Simulation summary

alpha-quartz silicon dioxide, phosphorus–tin defect pair (PSi–SnSi), charge 0, spin 1/2, about C1 symmetry, nucleus: O with 2 Si at 1.61 to 1.62 Å, 3.33 Å from the atom with the most spin / HSE06 hybrid DFT / smallest-magnitude principal value of the ¹⁷O hyperfine tensor: -15.8 MHz / ¹⁷O HFC principal value Aii (second largest in magnitude): -15.9 MHz / principal component of A(¹⁷O) with the largest absolute value: -21.7 MHz / core-polarization contribution to the ¹⁷O isotropic hyperfine coupling constant: 1.10 MHz
amorphous Ga-Zn-O with Ga:Zn = 1:2, Zn atom (with a share of the trapped electrons; neighbours O at 1.99, 1.99 and 2.02 Å; nearest metal Zn at 2.43 Å; 1.76 Å from the defect) at an O vacancy holding one H (charge -1; as H on metal; the missing O was bonded to 4 Zn; nearest metals Zn at 1.8 Å, Zn at 1.8 Å, Zn at 2.0 Å, Zn at 2.2 Å and Ga at 3.1 Å) / HSE06 on r2SCAN geometries (remark: such values missed their lab check; a learned potential made the glass; it may ionize in a larger cell; metals trap two of the electrons, and in HSE06 such forms are almost never as stable as charge +1) / QCC C_Q for Zn-67: 12.0 MHz / EFG asymmetry parameter η: 0.23
c-boron nitride, magnesium–hydrogen defect pair (Mg_B–H_i), q = -2 / r2SCAN meta-GGA (remark: such values missed their lab check, which had only other elements) / initial-state ΔBE(B 1s) vs. defect-free crystal (single atom at r = 1.6 Å from defect center): -2.24 eV / initial-state B 1s core-level binding-energy shift relative to the perfect crystal, averaged over 2 atoms 2.0 Å from the defect center: -1.20 eV / initial-state ΔBE(B 1s) vs. defect-free crystal (single atom at r = 2.7 Å from defect center): -1.23 eV / initial-state B 1s core-level binding-energy shift relative to the perfect crystal, averaged over 3 atoms 3.2 Å from the defect center: -1.12 eV
TaN (P-62m), Pd migration by the interstitial mechanism / optB86b-vdW on r2SCAN geometries (remark: not checked against measurements; may not be converged with the cell's size) / highest saddle-point energy along the Pd diffusion path relative to bulk Pd: 10.49 eV
4H-SiC (P63mc), Si on C's site next to vanadium (V, which isn't a vacancy) on Si's site, 4H polytype, charge 0, spin 1/2, on the quasi-cubic site of C and the quasi-cubic site of Si, about C1 symmetry / PBEsol on HSE06 geometries / total carbon spin population: 0.09 electrons / total silicon spin population: 0.12 electrons / total vanadium spin population: 0.79 electrons
amorphous Ga-Zn-O with Ga:Zn = 5:1, Ga atom (bonded to 4 O; 2.12 Å from the defect) at an O vacancy (charge +2; the missing O was bonded to 3 Ga; nearest metals Ga at 2.1 Å, Ga at 2.6 Å, Ga at 2.7 Å, Ga at 2.9 Å and Ga at 3.8 Å) / r2SCAN meta-GGA (remark: such values missed their lab check; a learned potential made the glass; includes a lasting rearrangement of the glass; the sign means little, as η is near 1) / ⁷¹Ga quadrupolar coupling constant C_Q: 49.7 MHz / EFG asymmetry parameter η: 0.95
clean 2×1-reconstructed Si(001) surface, band of the symmetric stretch of H bonded to Ge and Si (one mode per cell) at the reacting site after the step Ge2H6(g) → Ge2H5* + H* (at the two atoms of one dimer (bare Ge and bare Ge)), slab model with a cell area of 2.4 nm² / rev-vdW-DF2 (remark: the product may have lower forms) / harmonic normal-mode frequency: 878 cm-1
α-Ga2O3:F (R-3c) with 1.04% of O replaced by F (6.5 × 10^20 cm^-3), periodic charge-neutral doping, pristine r2SCAN lattice constants, SOC not included / r2SCAN meta-GGA (remark: not checked against measurements) / impurity scattering potential for electrons (rms matrix element times cell volume) at q = 0.59 Å⁻¹ and 1.04 eV from the conduction band edge: 42 eV Å³